First-principles data

Formula & System & Functional & Remark & Oxygen-17 quadrupolar coupling C_Q [MHz] \\
\hline
amorphous InGaZnO4 & O atom (bonded to 2 In and 1 Zn; 3.91 Å from the defect) at interstitial H (charge -1; as a hydroxyl; nearest metals Zn at 2.4 Å, Ga at 2.7 Å, In at 2.8 Å, In at 2.9 Å and Zn at 3.3 Å) & HSE06 on r2SCAN geometries & such values missed their lab check; a learned potential made the glass; metals trap two of the electrons, and in HSE06 such forms are almost never as stable as charge +1; includes a lasting rearrangement of the glass & 5.46 \\